DFT results

## KAlSi2O6 (P21)
GGA-PBEsol results
net moment: 0.00 μB per atom

## Al4CS4 (Cmc21)
r²SCAN results
net moment: 0.00 μB per atom

## ZnAlAsSe (R3m)
HSE results
net moment: 0.00 μB per atom

## SrCaH2 (R-3m)
r²SCAN results
net moment: 0.00 μB per atom

## NaMn2AuP2 (I4mm)
r2SCAN+rVV10 results
net moment: 0.00 μB per atom

## CuNb2Se4 (P3m1)
r2SCAN+D4 results
net moment: 0.00 μB per atom

## ZnHf2N3 (R3m)
GGA-PBEsol results
net moment: 0.00 μB per atom

## thallium monotelluride (Fm-3m)
r²SCAN results
net moment: 0.00 μB per atom